Simulation summary

We ran r2SCAN+rVV10 on Br2CaF8 [I422, #97] and found that its net spin moment is 0.00 Bohr magnetons per atom. We ran r2SCAN+U on MgCd2FeSn2O8 [Pmc21] and found that its net spin moment is 0.00 Bohr magnetons per atom.